First-principles data

## diffusion of the pair of substitutional Ru and a vacancy on Al sites along the coincidence interface of Al3Sc(111) with O-terminated α-quartz SiO2(0001), matched at 3:4 surface cells, rotated by 30°, SiO2 strained by 1.7% and 1.7%
RPBE results
remark: the same calculation in r2SCAN missed its lab check; an idealized interface; a lower structure may exist
barrier height for diffusive migration along [10-1]: 2.02 eV
barrier height for diffusive migration along [-12-1]: 2.02 eV
minimum migration barrier over directions, relative to the bulk value: 0.19 eV
migration barrier in the easiest direction minus the bulk's, plus the segregation energy: -2.10 eV

## bare monoclinic WO3(001), etch step SOCl2(g) → 2 Cl (each on 1 W) + SO (on 1 O) (SOCl2 breaking its S-Cl bond), 1.08 nm² cell
RPBE//r2SCAN+rVV10 results
remark: not checked against measurements
adsorption energy before reaction (negative if bound): 0.42 eV
reaction energy ΔEr from the isolated reactants to the product: 1.15 eV

## 3C-SiC (space group F-43m), Pb on C's site, charge +3, 3 unpaired electrons, no free-carrier scattering
PBEsol (partly with r2SCAN force constants) + T-matrix and Boltzmann transport results
remark: the same calculation in r2SCAN missed its lab check on dopants that give free carriers; the defect's scattering is probably a little low; leaves out scattering by the defect's spin or reorientation; from a small supercell, whose images affect the defect strongly
defect density threshold for 10% suppression of κph at T = 300 K: 2.5e+18 per cm³
defect density threshold for 50% suppression of κph at T = 300 K: 3.3e+19 per cm³

## Q³ α-cristobalite SiO2(101) surface (4.9 SiOH nm⁻²), band of the antisymmetric Si-O stretch of O bonded to two Si (one mode per cell) at the reacting site before the step O-SiMe3* + AlMe3 → O-AlMe2* + SiMe4 (earlier: SiMe3(NMe2) binds at O-H and loses NMe2 as HNMe2), 1.6 nm² cell
r2SCAN+rVV10 results
remark: such values missed their lab check in r2SCAN+rVV10
harmonic vibrational frequency: 1085 cm-1
harmonic wavenumber after deuteration (H → D): 1085 cm-1

## magnesium oxide (MgO), (Sc_Mg–Ti_Mg) defect complex, charge 0, spin 3/2, about C2v symmetry, nucleus: Ti with 6 O at 2.17 to 2.23 Å, part of the defect and with the most spin
PBEsol on HSE06 geometries results
remark: transition-metal guests' couplings missed their lab check; much of the isotropic part may be the PAW potential's error; the orbital term is left out, and may be large
isotropic part of the ⁴⁷Ti hyperfine tensor: 18.6 MHz

## amorphous In-Ga-Zn-O (In:Ga:Zn = 2:1:2), O atom (neighbours Zn at 2.01 Å (which has 4 O), In at 2.03 Å (4 O), In at 2.10 Å (5 O)), defect-free, quenched sample 6, 1 eV broadening, energy scale calibrated to ZnO's measured peak
r2SCAN with a full core hole results
remark: not checked against measurements; a learned potential made the glass
absolute height of the 1st of 4 peaks in the oxygen K-edge absorption spectrum: 0.90 Mb
O K-edge XANES peak height (absolute cross section, 2nd of 4 peaks): 0.80 Mb
O K-edge NEXAFS cross section at the 3rd of 4 maxima: 0.43 Mb
σ_abs at the 4th of 4 O K-edge maxima: 0.48 Mb

## gaseous GaMe2F, name: fluorodimethylgallium
binary-encounter-Bethe (BEB) theory on G0W0 levels//ωB97X-D3(BJ) results
remark: not checked against measurements
total cross section for ionization by electron impact at 12 eV: 0.145 Å²
total cross section for ionization by electron impact at 15 eV: 0.806 Å²
total cross section for ionization by electron impact at 20 eV: 3.08 Å²
total cross section for ionization by electron impact at 30 eV: 6.38 Å²
total cross section for ionization by electron impact at 50 eV: 9.37 Å²
total cross section for ionization by electron impact at 70 eV: 10.2 Å²

## WOCl4 + CH3SH → WO(CH3S)Cl3 + HCl (gas-phase protonolysis)
r2SCAN-D4//ωB97X-D3(BJ) results
remark: the same calculation in ωB97M-V missed its lab check on activation energies; the saddle lies below the separated products
enthalpy of the singlet transition state relative to the separated reactants at 298 K: 3.3 kJ mol⁻¹

## MoSi2 (space group I4/mmm), free-standing 1.19 nm thick (101) film, 12 atomic layers, both faces Si-terminated and cut 0.99 Å above the next Mo layer, with 7.4 H atoms/nm² adsorbed in an ordered layer on the top face, 300 K, current along [010], by projection on atomic spheres
r2SCAN results
G_layer/G_total (ballistic, layer 12 from the top, Si): 7.7 %

## Si diffusion along the Σ11 (332)[1-10] symmetric tilt grain boundary in bcc Mo
RPBE results
remark: the same calculation in r2SCAN missed its lab check
Arrhenius activation energy for diffusion along [1-10], including any point-defect formation term: 2.87 eV
Arrhenius activation energy for diffusion along [11-3], including any point-defect formation term: 2.38 eV
change in diffusion activation energy from bulk to boundary (direction of lowest activation energy): -1.41 eV
Qgb,min − Q_bulk + E_seg: -1.98 eV

## gallium nitride (GaN), (F_N–V_Ga) defect complex, in its lowest form at each charge
r2SCAN results
remark: the spin is unsure; not checked against measurements
lowest principal value of the elastic dipole tensor for q = +1, EF = E_VBM (positive = expansive): 2.5 eV
elastic dipole tensor, middle principal component, q = +1, EF at VBM, positive if the defect expands the lattice: 5.7 eV
largest principal value of the elastic dipole tensor in charge state +1 with the Fermi level at the VBM (positive for lattice expansion): 9.5 eV

## glassy GeSe, over 5 cells of 104 atoms
PBE0-D3(BJ) on r2SCAN+rVV10 geometries results
remark: a learned potential made the glass
calculated median Eg(Γ), incl. tail states: 1.92 eV

## tetragonal SrTiO3(001) (TiO2 termination), clean at the outset, after O→F exchange of 7.4 O per nm² with 2 F per O removed, removal of one surface atom as TiF4(g), 1.21 nm² cell
RPBE//r2SCAN+rVV10 results
remark: not checked against measurements; a rebuilt layer, which a real surface needn't reach; an upper bound; the slab may be too thin
energy cost of removal at the easiest site found, with any ligands abstracted from the surface: 2.71 eV

## beta-silicon nitride (space group P63/m, hexagonal), point defect Bi_Si, charge -2, spin 1/2, about Cs symmetry, nucleus: Bi with 4 N at 2.17 to 2.55 Å, part of the defect and with the most spin
HSE06 results
remark: the isotropic part lacks core polarization
Fermi contact hyperfine coupling of ²⁰⁹Bi: -1552 MHz
anisotropic ²⁰⁹Bi hyperfine constant b (A∥ = a + 2b): 682 MHz

## tetragonal (P42/nmc) ZrO2:Sc,Cl with Sc at a cation-site fraction of 3.12% and Cl at an anion-site fraction of 1.56%, stress-free, one quasi-random Zr31ScO63Cl cell
r2SCAN results
remark: not checked against measurements; the tetragonal cell has distorted in this method
shortest lattice parameter of the pseudocubic cell: 5.126 Å
intermediate pseudo-cubic cell parameter: 5.136 Å
pseudocubic long-axis length: 5.290 Å

## α-alumina, point defect Li_Al, net spin 1 μB at charge -1 and 0 μB at charge -2
HISS results
remark: such values missed their lab check
structural relaxation energy of the q = -1 state from the atomic positions of the q = -2 state: 1.52 eV
Huang–Rhys factor on the q = -1 potential energy surface, starting from the q = -2 structure: 22
effective harmonic phonon energy of the q = -1 potential energy curve in the -1/-2 configuration coordinate diagram: 62 meV
structural relaxation energy of the q = -2 state from the atomic positions of the q = -1 state: 1.72 eV
Huang–Rhys factor on the q = -2 potential energy surface, starting from the q = -1 structure: 24
effective harmonic phonon energy of the q = -2 potential energy curve in the -1/-2 configuration coordinate diagram: 67 meV

## bare zinc-blende ZnS(110), Si atom (in Cl3Si; bonded to 3 Cl, and to S of the surface) of reacted SiCl4 (split into Cl3Si (on S and Zn) and Cl (on Zn)), coverage 0.82 per nm²
HSE06 ΔSCF on r2SCAN+rVV10 geometries results
remark: not checked against measurements; other products may be lower
ΔEB(Si 2p3/2) relative to Si bound to 4 Cl in SiCl4(g): -2.12 eV

## amorphous In-Ga-Zn oxide (In:Ga:Zn = 10:1:1), O atom (bonded to 4 In at 2.06 to 2.58 Å), defect-free, quenched sample 5
LAK on r2SCAN geometries results
remark: such values missed their lab check; a learned potential made the glass
¹⁷O quadrupolar coupling constant C_Q: -1.27 MHz

## GaF2(H2O)–NHGa(OH)2(H2O) + H2O (aqueous Ga–N cleavage, GaN cluster model), 3 further explicit waters, in pure water, hydrolysis
r2SCAN-D4/SMD//B3LYP-D4 results
remark: this method missed its lab check; the change with temperature is unreliable; the metal has fewer neighbors than in many solids, so may react far more easily than its film; the metal may hold too few waters; ωB97M-V's barriers on metals are below measured ones; forms with a further bridge, which can be much lower, were left out
log10 of the Eyring rate constant per bond (s⁻¹) in pure water at 80 °C: 4.2
log10 of the Eyring rate constant per bond (s⁻¹) in pure water at 160 °C: 5.4

## *CH3NCH → *CH3N + *CH on the Al-terminated (100) facet of NiAl
r2SCAN+rVV10//rev-vdW-DF2 results
remark: not checked against measurements
ΔE of reaction with adsorbates at infinite separation: 0.03 eV

## one F atom on free-standing graphene with a divacancy rebuilt as three pentagons and three heptagons
r2SCAN+rVV10 results
remark: r2SCAN+rVV10 missed the one such barrier measured; bonds of the sheet break open
ETS for permeation (relative to the free atom): 1.34 eV
energy at the penetration saddle point, ½ F2 reference: 2.18 eV
energy relative to an adatom on the pristine sheet, at the transition state for passing through: 2.85 eV

## amorphous Ga-Zn-O with Ga:Zn = 1:1, Ga atom (bonded to 4 O; 3.55 Å from the defect) at an O vacancy holding one H (charge -1; as H on metal; the missing O was bonded to 2 Ga and 1 Zn; nearest metals Ga at 1.7 Å, Ga at 2.0 Å, Zn at 2.2 Å, Ga at 3.6 Å and Ga at 3.6 Å)
r2SCAN results
remark: not checked against measurements; a learned potential made the glass; metals trap two of the electrons; without the cell's charged background, about 0.2 eV higher per unit of positive charge; with the core hole its sign may differ
initial-state gallium 1s core-electron binding energy minus its mean value in the film without defects: 0.19 eV
initial-state gallium 1s core-electron binding energy minus that of the same atom without the defect: 0.07 eV

## Hf0.5Zr0.5O2:(Al,W) in the polar Pca2₁ phase, on 6.25% and 3.12% of cation sites respectively, stress-free, one quasi-random Zr15Hf14Al2WO64 cell, uniform polarization reversal with oxygen crossing the cation planes, through Pbcm
r2SCAN results
remark: the same calculation in r2SCAN+rVV10 missed its lab check; real films switch at far lower fields
ideal coercive field from the steepest point of the switching energy profile, forward: 15.1 MV/cm
intrinsic coercive field for backward switching, from the steepest slope of the energy path: 15.6 MV/cm

## hexagonal lanthanum oxide, point defect Cu_La, charge +2, spin 1, about C1 symmetry, nucleus: La with 7 O at 2.33 to 2.77 Å, 2.75 Å from the atom with the most spin
r2SCAN on HSE06 geometries results
remark: a lower, rearranged state exists; the isotropic part lacks core polarization
isotropic hyperfine constant a_iso of ¹³⁹La: -12.0 MHz
¹³⁹La dipolar hyperfine term A_dip (A∥ = A_iso + 2A_dip): 0.91 MHz

## Ruddlesden-Popper Sr4Ti3O10 with 1 Ba for Sr in 2 formula units, stress-free, space group Amm2
r2SCAN+rVV10 results
remark: not checked against measurements
O contribution to the valence band maximum: 0.99
normalized projection of the CBM onto Ti atoms: 0.95

## NiCp(NO) adsorbed on Ni/Si-terminated NiSi(111) precovered with 2.6 Si per nm², 1.16 nm² cell
rev-vdW-DF2 results
remark: this method missed its lab check on clean surfaces; an adsorbed state may be short-lived
chemisorption or physisorption energy (negative if bound): -1.89 eV
adsorption energy difference from the bare surface (positive if weaker): 0.88 eV

## Nb(CH3)3Cl2 + N2H4 → Nb(NH2NH)(CH3)3Cl + HCl (gas-phase protonolysis)
transition-state theory with Eckart tunneling on ωB97M-V//ωB97X-D3(BJ) results
remark: this method missed its lab check on rates; a lower saddle may exist; a far lower saddle may exist; another path may be far faster
common logarithm of the limiting high-pressure reaction probability per collision at 100 °C: -10.1
common logarithm of the limiting high-pressure reaction probability per collision at 200 °C: -9.2
common logarithm of the limiting high-pressure reaction probability per collision at 300 °C: -8.5
common logarithm of the limiting high-pressure reaction probability per collision at 400 °C: -7.9

## amorphous In-Ga-Zn-O (In:Ga:Zn = 4:1:1), O atom (bonded to 4 In; 3.18 Å from the defect) at an O vacancy holding two H (charge +2; as one H on metal and a hydroxyl; the missing O was bonded to 3 In; nearest metals In at 2.1 Å, In at 2.1 Å, In at 2.2 Å, In at 3.0 Å and In at 3.5 Å)
LAK on r2SCAN geometries results
remark: such values missed their lab check; a learned potential made the glass; the structure isn't a minimum in HSE06
¹⁷O quadrupolar coupling constant C_Q: 1.45 MHz

## interstitial H atom near the interface of an Al2O3 layer on Si(001), 0.8 Å into the amorphous Al2O3 from interface 2, the lower (001) face of Si against Al2O3, bonded to 1 O at charge +1, bonded to 1 Si at charge -1
HSE06 results
remark: one site in one model; its depth differs with its charge; this method missed its lab check; includes rebonding
mass-weighted distortion ΔQ (+1/-1): 11.5 amu^½ Å

## amorphous Ga-Zn oxide (Ga:Zn = 1:5), Zn atom (bonded to 4 O; 3.65 Å from the defect) at an O vacancy holding two H (charge 0; as two H on metals; the missing O was bonded to 1 Ga and 3 Zn; nearest metals Ga at 1.8 Å, Zn at 2.0 Å, Zn at 2.7 Å, Zn at 2.8 Å and Zn at 3.1 Å)
LAK on r2SCAN geometries results
remark: such values missed their lab check; a learned potential made the glass; the sign means little, as η is near 1
⁶⁷Zn quadrupole coupling C_Q (eQV_zz/h): 17.2 MHz

## gaseous HfH(iPr)3, name: hydridotriisopropylhafnium
G0W0@ωB97X-D3(BJ)//ωB97X-D3(BJ) results
remark: not checked against measurements
BE of occupied level 13 (levels counted from the highest, degeneracies grouped): 18.6 eV
BE of occupied level 14 (levels counted from the highest, degeneracies grouped): 18.9 eV
BE of occupied level 15 (levels counted from the highest, degeneracies grouped): 22.3 eV
BE of occupied level 16 (levels counted from the highest, degeneracies grouped): 24.4 eV

## amorphous In-Ga-Zn-O (In:Ga:Zn = 2:3:1), Ga atom (bonded to 4 O; 3.99 Å from the defect) at an O vacancy holding one H (charge +1; as H on metal; the missing O was bonded to 1 In and 2 Ga; nearest metals Ga at 1.6 Å, In at 2.5 Å, Ga at 2.8 Å, Ga at 2.8 Å and In at 3.2 Å)
LAK on r2SCAN geometries results
remark: such values missed their lab check; a learned potential made the glass; includes a lasting rearrangement of the glass
⁷¹Ga quadrupole coupling constant (C_Q): 8.5 MHz